Q: What does r2SCAN + T-matrix and Boltzmann transport give for a Si substitutional on In (SiIn) in indium(III) arsenide (+1 charge state, 1 × 10²⁰ defects per cm³, at 300 K within the relaxation time approximation, excluding scattering by free carriers) (remark: this method missed its lab check on dopants that give free carriers; the defect's scattering is probably a little low; the host's gap nearly or wholly closes in this functional)?
A: The frequency below which phonons carry 50% of the heat is 0.97 THz and the MFP at the 50% point of the phonon thermal conductivity accumulation function is 390 nm.